Simulation summary

r²SCAN+rVV10 run on an α-In2Se3-type monolayer of Al2S2Se (S-Al-Se-Al-S from the bottom), uniform polarization reversal at fixed lattice, starting with the fourfold metal below and sixfold above, s is the path length over all atoms (remark: not checked against measurements) finished: electrostatic potential jump across the slab at s = 0.28 Å, top minus bottom vacuum = -2.16 V, electrostatic potential jump across the slab at s = 0.56 Å, top minus bottom vacuum = -2.03 V, electrostatic potential jump across the slab at s = 0.86 Å, top minus bottom vacuum = -1.85 V, electrostatic potential jump across the slab at s = 1.15 Å, top minus bottom vacuum = -1.60 V, electrostatic potential jump across the slab at s = 1.42 Å, top minus bottom vacuum = -1.30 V, electrostatic potential jump across the slab at s = 1.76 Å, top minus bottom vacuum = -0.82 V